Simulation summary

LDA on r2SCAN+rVV10 geometries gives the WN(0001)/w-Al0.86B0.14N(0001)/WN(0001) junction in short circuit with W termination of both electrodes (t = 8 cation planes, ordered alloy with the scarcer cation in zigzag chains, WN (NiAs structure) with in-plane lattice set to the film's, uniformly polarized) (remark: not checked against measurements; the electrode is strained by up to 5.5%; an interface reacted) a through-thickness electric field in the film (positive along P, negative against it) of 1.6 MV/cm.

TASK on r2SCAN+rVV10 geometries gives a short-circuited Ru(0001)/HfO2(111)/Ru(0001) capacitor with a polar Pca2_1 film (6 cation planes thick, hcp Ru strained to fit the film, abrupt single-domain model, polarization counted from cubic fluorite, with 1/2 F added for each outermost cation at its top interface, polarized toward the top interface) (remark: not checked against measurements) a through-thickness electric field in the film (positive along P, negative against it) of 0.6 MV/cm.

LDA on r2SCAN+rVV10 geometries predicts that a zero-bias junction of FE HfO2(001) (Pca2_1) with Ti-terminated TiN(111) on both sides (8 cation planes thick, rock-salt TiN strained to fit the film, abrupt single-domain model, polarization counted from cubic fluorite, with 1 O added for each outermost cation at its top interface, polarized toward the top interface) (remark: not checked against measurements) has a through-thickness electric field in the film (positive along P, negative against it) of -1.0 MV/cm.

LDA on r2SCAN+rVV10 geometries predicts that a shorted capacitor of wurtzite Al0.67Sc0.33N (0001) between Ru(0001) electrodes (8 cation planes thick, ordered alloy with zigzag chains of the rarer cation, hcp Ru strained to fit the film, abrupt single-domain model, with 1 N added for each outermost cation at its top interface, polarized away from the top interface) (remark: not checked against measurements) has a through-thickness electric field in the film (positive along P, negative against it) of -4.5 MV/cm.

r2SCAN+rVV10 predicts that a short-circuited Re(0001)/ZrO2(001)/Re(0001) capacitor with a polar Pca2_1 film (8 cation layers thick, hcp Re strained to match the film, abrupt interfaces, single domain, polarization relative to cubic fluorite) (remark: not checked against measurements; the electrode is strained by up to 6.0%) has a through-thickness electric field in the film (positive along P, negative against it) of 5.1 MV/cm.

TASK on r2SCAN+rVV10 geometries predicts that a shorted capacitor of polar (Pca21) Hf0.5Zr0.5O2 (001) between N-ended HfN(111) electrodes (8 cation planes thick, ordered alloy, rock-salt HfN strained to fit the film, abrupt single-domain model, polarization counted from cubic fluorite) (remark: not checked against measurements; the electrode is strained by up to 5.3%; an electrode reconstructed; sensitive to spin) has a through-thickness electric field in the film (positive along P, negative against it) of -5.2 MV/cm.

TASK on r2SCAN+rVV10 geometries gives a shorted capacitor of monoclinic (P21/c) Hf0.5Zr0.5O2 (001) between Pt(110) electrodes (8 cation planes thick, ordered alloy, clamped to the polar phase's lattice, twofold axis a along the polar phase's long axis, fcc Pt strained to fit the film, abrupt single-domain model) (remark: not checked against measurements; the electrode is strained by up to 5.7%; an electrode reconstructed) a magnitude of the out-of-plane electric field in the film of 0.0 MV/cm.

PBEsol on r2SCAN+rVV10 geometries predicts that a shorted capacitor of wurtzite Al0.67Sc0.33N (0001) between Mo(110) electrodes (8 cation planes thick, ordered alloy with zigzag chains of the rarer cation, bcc Mo strained to fit the film, single domain, with Ga in place of all the outermost cations at its top interface, polarized toward the top interface) (remark: not checked against measurements) has a through-thickness electric field in the film (positive along P, negative against it) of 5.6 MV/cm.

TASK on r2SCAN+rVV10 geometries predicts that a short-circuited metal-ferroelectric-metal capacitor of P4mm PbTiO3(001) with SrO-terminated SrRuO3(001) as the metal (t = 17 cation planes, TiO2 termination, cubic SrRuO3 perovskite electrodes at the film's in-plane lattice constant, abrupt monodomain slab, complete Nb substitution of the film's top terminal cation plane, P away from the top) (remark: not checked against measurements; sensitive to the k-mesh; carriers spilled into the film in r2SCAN+rVV10, so barriers and fields reflect a pinned band edge, not the interface) has a through-thickness electric field in the film (positive along P, negative against it) of -1.7 MV/cm.

RPBE on r2SCAN+rVV10 geometries predicts that a shorted capacitor of polar (Pca21) Hf0.5Zr0.5O2 (001) between RuAl(110) electrodes (8 cation planes thick, ordered alloy, CsCl-type RuAl strained to fit the film, abrupt single-domain model, polarization counted from cubic fluorite, with 1/2 H added for each outermost cation at its top interface, polarized toward the top interface) (remark: not checked against measurements) has a through-thickness electric field in the film (positive along P, negative against it) of 1.6 MV/cm.

RPBE on r2SCAN+rVV10 geometries gives a shorted capacitor of tetragonal (P42/nmc) Hf0.5Zr0.5O2 (100) between O-ended IrO2(100) electrodes (8 cation planes thick, ordered alloy, clamped to the polar phase's lattice, pseudocubic indices, fourfold axis in the plane along the polar phase's long axis, rutile IrO2 strained to fit the film, abrupt single-domain model) (remark: not checked against measurements; an electrode reconstructed) a magnitude of the out-of-plane electric field in the film of 0.0 MV/cm.

PBEsol on r2SCAN+rVV10 geometries predicts that a shorted capacitor of polar (Pca21) Hf0.5Zr0.5O2 (001) between Mo(110) electrodes (8 cation planes thick, ordered alloy, bcc Mo strained to fit the film, abrupt single-domain model, polarization counted from cubic fluorite, with La in place of all the outermost cations and 1/2 O removed for each outermost cation at its top interface, polarized toward the top interface) (remark: not checked against measurements) has a through-thickness electric field in the film (positive along P, negative against it) of -0.1 MV/cm.

LDA on r2SCAN+rVV10 geometries gives a shorted capacitor of tetragonal (P42/nmc) ZrO2 (100) between Pt(110) electrodes (8 cation planes thick, clamped to the polar phase's lattice, pseudocubic indices, fourfold axis in the plane along the polar phase's long axis, fcc Pt strained to fit the film, abrupt single-domain model) (remark: not checked against measurements; the electrode is strained by up to 5.3%; an electrode reconstructed) a magnitude of the out-of-plane electric field in the film of 0.2 MV/cm.

LDA on r2SCAN+rVV10 geometries gives a zero-bias junction of FE Hf0.5Zr0.5O2(001) (Pca2_1) with Ti-terminated TiN(111) on both sides (8 cation planes thick, ordered alloy, rock-salt TiN strained to fit the film, abrupt single-domain model, polarization counted from cubic fluorite, with W in place of all the outermost cations and 1 O added for each outermost cation at its top interface, polarized away from the top interface) (remark: not checked against measurements; the film became distorted at an interface) a through-thickness electric field in the film (positive along P, negative against it) of -9.4 MV/cm.

r2SCAN+rVV10 gives a short-circuited TiN(111)/AlN(0001)/TiN(111) capacitor with a wurtzite film and Ti-terminated electrodes (8 cation planes thick, rock-salt TiN strained to fit the film, abrupt single-domain model, with 1/3 N removed for each outermost cation at its top interface, polarized toward the top interface) (remark: not checked against measurements; sensitive to spin) a through-thickness electric field in the film (positive along P, negative against it) of -1.2 MV/cm.

PBEsol on r2SCAN+rVV10 geometries predicts that a short-circuited metal-insulator-metal stack (metal: Pt(111), insulator: wurtzite Al0.67Sc0.33N(0001)) (8 cation planes thick, ordered alloy with zigzag chains of the rarer cation, fcc Pt strained to fit the film, abrupt single-domain model, with Ga in place of all the outermost cations at its top interface, polarized toward the top interface) (remark: not checked against measurements) has a through-thickness electric field in the film (positive along P, negative against it) of 2.6 MV/cm.

r2SCAN+rVV10 gives (001)-oriented tetragonal P4mm BaTiO3 sandwiched between SrO-terminated SrRuO3(001) (bottom) and Ir(001) (top), with the electrodes shorted (thickness 17 cation planes, TiO2 ending, SrRuO3 (cubic perovskite) and Ir (fcc) strained to fit the film, abrupt monodomain, downward polarization reached by spontaneous reversal of an initially upward one) (remark: not checked against measurements; sensitive to spin; a band edge is near the Fermi level in r2SCAN+rVV10, so carriers may spill into the film) a through-thickness electric field in the film (positive along P, negative against it) of -0.8 MV/cm.